First-principles data

Ag2Au8InSn (C2/m, monoclinic)
functional: WC
remark: doubtful: it includes the strain energy of another functional's geometry
energy relative to the composition-weighted average of Au4AgIn and Au4AgSn in their C2/m forms: 0.165 meV atom⁻¹